Computed values

compound; space group; theory; remark; formation energy [eV atom⁻¹]
Co7Ni5; Pmm2, no. 25; PBEsol; -; 0.00
FePtPdCo; I-4m2, no. 119; SOGGA; -; -0.08
Ca2TaPt4Si3; P-4m2; PET-OMat-S (machine-learned potential); -; -0.85
Ba6Bi3Se2; I4/mmm, no. 139; HSE06; -; -1.33
KFeF6; R-3, no. 148; PBEsol; -; -2.14
RuRh4Ni; Amm2, no. 38; SevenNet-l3i5 (machine-learned potential); -; 0.05
Mg3PbZn2S6; P1, no. 1; PBEsol; -; -1.00
Ti2C; P-3m1, no. 164; OFR2; -; -0.73
K2TiWN4; I-4, no. 82; MS-PBEl; -; -0.72
CoCuAl2; Cmme, no. 67; HSE06; -; -0.28
C6Br3Cl3; C2/c; rev-vdW-DF2; -; -0.02
Sr2Lu2O5; P4/mmm, no. 123; HSE06; -; -3.10
C26H16Se2; P21/c, no. 14; LDA; doubtful: it includes the strain energy of another functional's geometry; 0.06
HfW3O8; C222; r²SCAN; -; -2.29
Ti2WAl2; P4/mbm; WC; doubtful: it includes the strain energy of another functional's geometry; -0.15
Ru4Ni5; I4/mmm, no. 139; GAM; -; 0.15